[r²SCAN] CrVO4-type InPO₄: electron effective mass m* = 0.39 m₀
[r²SCAN] Ba₃Rh₂In [#14]: average atomic basin volume of barium from Bader analysis = 32.0 Å^3, average atomic basin volume of rhodium from Bader analysis = 34.6 Å^3, average atomic basin volume of indium from Bader analysis = 33.9 Å^3
[r2SCAN + SOC] CrFe2Pt [I4/mmm]: magnetocrystalline anisotropy K = 4.59 MJ/m³, E_MAE = 0.51 meV per magnetic atom, μ₀H_K = 21 T, magnetic hardness parameter κ = 4.40, theoretical maximum energy product = 59 kJ/m³, magnetization due to electron spin = 0.55 T
[r²SCAN] Ag3Au4Al2 [C2/m]: average partial charge on silver by Bader partitioning = -0.05 e, average partial charge on gold by Bader partitioning = -0.84 e, average partial charge on aluminum by Bader partitioning = 1.76 e
[r²SCAN] Ba₆Mg₅In [#71]: L* value = 79, a* = -1, CIELAB b* (+ yellow, − blue) = 4, C* = 4
[HSE06] Ba₃Zn₆Si₄TeO₂₀ [#12]: theoretical lowest direct bandgap = 4.82 eV, theoretical SOC-corrected band gap = 4.71 eV, theoretical minimum direct band gap with spin-orbit coupling = 4.82 eV [measured: Ba3Zn6Si4TeO20 (monoclinic): band gap 4.4 eV]
[r2SCAN+U] LiCrSnCl6 [P-31c]: energy above the convex hull = 35 meV atom⁻¹, density ρ = 3.06 g cm⁻³, ΔHf (incl. SOC) = -1.426 eV per atom
[r²SCAN] La₂Pd₄AuZn₃ [#115]: average partial charge on lanthanum by Bader partitioning = 1.63 e, average partial charge on palladium by Bader partitioning = -0.76 e, average partial charge on gold by Bader partitioning = -0.67 e, average partial charge on zinc by Bader partitioning = 0.15 e
[r2SCAN+rVV10] SrLa₂Te₃ [#71]: shear modulus μ = 26.6 GPa, Young's modulus of elasticity = 68.2 GPa, Poisson's ratio = 0.28, density ρ = 6.00 g cm⁻³, bulk modulus (K) = 52.0 GPa, AU = 3.0
[r²SCAN] Ca₂Zn₂GeSi [#187]: B0 = 58 GPa
[r²SCAN] CaSn₂F₁₁ [#72]: energy separation between the spin-up and spin-down valence band maxima = 0.00 eV, spin splitting between the conduction band edges = 2.82 eV
[r2SCAN+rVV10] Rb₃Y₃NpTe₈ [#166]: magnetization M = 0.2 μ_B/atom
[r2SCAN+rVV10] K₂BaHgAs₂ [#26]: average volume per atom = 31 A^3/atom
[r2SCAN+rVV10] K₃CrPu₂Te₆ [#12]: mh* along b = 0.19 m₀, hole effective mass mh* at 4° from [100] = 0.44 m₀, effective hole mass along a direction tilted 4° from the normal to the a–b plane = 4.1 m₀
[r²SCAN] TaNi₂Cu [#139]: formation energy from the elements = -0.2 eV per atom
[r²SCAN] Sc14HfZr [Amm2]: Fermi-level density of states = 0.86 per eV per atom